Computed values

When PtCo3GeSi3 (Pm) is calculated with MACE-MPA-0 (machine-learned potential) (remark: without LO-TO splitting), the maximum zone-center phonon frequency (no LO-TO splitting) is 385 1/cm.
When a sheet of SbI3 (-0.8% biaxial strain in its plane) is calculated with DFT-PBEsol (remark: without LO-TO splitting), the maximum zone-center phonon frequency (no LO-TO splitting) is 183 1/cm.
When ReMoO6 (P4212) is calculated with MACE-MPA-0 (machine-learned potential) (remark: without LO-TO splitting), the maximum zone-center phonon frequency (no LO-TO splitting) is 977 1/cm.
We ran DFT-PBEsol on FeMg$_3$F$_8$ (Cmmm) (remark: without LO-TO splitting) and found that its maximum zone-center phonon frequency (no LO-TO splitting) is 504 1/cm.